Cu randomly substituted for Ru in Ru (No. 194) (6.2 per 100 lattice sites) was studied in DFT (PBEsol), where its ρ_calc equals 12.5 g/cm^3 and its ΔV/V0 vs. the defect-free crystal with equal site count (uncertainty ≥ 0.5 percentage points) equals -0.6 %.